Simulation summary

Sn substituting for Ge in Ca2Cu3Ge (P63/mmc) (1 in 6) was studied in r²SCAN, where its DOS within ~0.4 eV of EF equals 0.398 states/eV per atom.